tetragonal Zr<sub>2</sub>Fe, neutral iron monovacancy (V<sub>Fe</sub>), 24-atom cell, Zr-rich by GGA-PBEsol => defect formation enthalpy ΔH<sub>f</sub> 1.21 eV
TiTaCo<sub>6</sub> (P4/mmm) by vdW-DF-cx => density of electronic states g(E) within roughly 0.4 eV on either side of the Fermi level 1.165 states/eV per atom
In<sub>2</sub>O<sub>3</sub> (Pbcn), gallium replacing indium (Ga<sub>In</sub>), 12.5% Ga by GGA-PBEsol => computed width of the largest electronic gap close to E<sub>F</sub> 0.958 eV, computed HOMO-LUMO gap 0.958 eV [observed: undoped In2O3 (Ia-3): band gap 2.8 eV (indirect)]
Ga<sub>5</sub>P<sub>2</sub>As<sub>3</sub>(100) surface (Imm2), 5.9 Å film by MACE-MPA-0 (machine-learned potential) => surface energy σ 0.64 J m-2
SnGeO<sub>4</sub> (I4<sub>1</sub>md) by GGA-PBEsol (remark: doubtful) => average high-frequency dielectric constant 4.619, direction-averaged n(0) 2.149
Sc<sub>4</sub>SeTe<sub>5</sub> (Cm), 2D slab, 1 layer by vdW-DF (remark: doubtful: it includes the strain energy of another functional's geometry) => E<sub>form</sub> -1.15 eV per atom
CsLi<sub>2</sub>Cl<sub>3</sub> (Cmcm), cadmium replacing lithium (Cd<sub>Li</sub>), 1 in 8 by revPBE => net magnetic moment of the simulation cell (spin only) 1 μB, maximum spin magnetic moment on a single atom 0.538 μB
Au<sub>2</sub>PTe<sub>3</sub>I<sub>2</sub> (Pm), under -1% of biaxial strain in the (001) plane (on the ordered crystal's own axes) by LAK => density of electronic states g(E) within roughly 0.4 eV on either side of the Fermi level 0.334 states/eV per atom
IrRhNiAl<sub>3</sub>(110) surface (P4mm), 8.4 Å film by GGA-PBE => surface energy σ 1.70 J m-2
wurtzite ZnSe(11-20) surface, 6.0 Å film by PBE0@PBE => VBM depth below vacuum 6.99 eV [observed: ZnSe (F-43m): ionisation energy 6.76 eV]
alpha-PtO<sub>2</sub> (P-3m1), 2D slab, 5 layers by HSE06@PBE => VBM depth below vacuum 8.08 eV
Bi<sub>2</sub>Te<sub>3</sub> (R-3m), 2D slab, 2 layers by PBE+D3 => conduction band minimum below the vacuum level 4.31 eV [observed: Bi2Te3 (R-3m): electron affinity 5.2 eV]